First-principles data

According to ωB97M-V/SMD//B3LYP-D4, the aqueous-phase hydrolysis of the B-O linkage by water in the B(OH)$_{2}$-OB(OH)$_{2}$ cluster representing B$_{2}$O$_{3}$ (microsolvated by 3 additional waters, in pure water, associative channel) (remark: this method missed its lab check) has a Gibbs energy barrier at 25 °C (largest rise from the reactants or any minimum reached first) of 49.0 kJ/mol and a log10 of the Eyring rate per bond in s⁻¹ (25 °C, in pure water) of 4.2.

At the ωB97M-V/SMD//B3LYP-D4 level, the aqueous cleavage of the Zr-O bond of Zr(OH)2F-OZr(OH)3 (a cluster model of ZrO2) by HF (3 further explicit waters, etchant at 1 mol/L, a second alternative to the lowest path found, a path on which the metal first binds the new group) (remark: this method missed its lab check; the metal has fewer neighbors than in many solids, so may react far more easily than its film; the metal may hold too few waters; ωB97M-V's barriers on metals are below measured ones; forms with a further bridge, which can be much lower, were left out) shows a Gibbs energy barrier at 25 °C (largest rise from the reactants or any minimum reached first) of 50.5 kJ/mol.

According to r²SCAN-D4/SMD//B3LYP-D4, the aqueous cleavage of the Si-O bond of SiF3-OSiF3 (a cluster model of SiO2) by HF (3 further explicit waters, etchant at 1 mol/L, associative path) (remark: this method missed its lab check) has a Gibbs energy barrier at 25 °C (largest rise from the reactants or any minimum reached first) of 21.7 kJ/mol and a log10 of the Eyring rate per bond in s⁻¹ (25 °C, 1 mol/L of etchant) of 9.0.

According to PBE0-D3(BJ)/SMD//B3LYP-D4, the reaction of the HF$_{2}$⁻ anion with B(OH)$_{2}$–OB(OH)$_{2}$ (model compound for B$_{2}$O$_{3}$) that cleaves the B–O linkage in water (3 additional explicit water molecules, 1 M etchant, associative mechanism) (remark: this method missed its lab check) has a Gibbs energy barrier at 25 °C (largest rise from the reactants or any minimum reached first) of 49.8 kJ/mol and a log10 of the Eyring rate per bond in s⁻¹ (25 °C, 1 mol/L of etchant) of 4.1.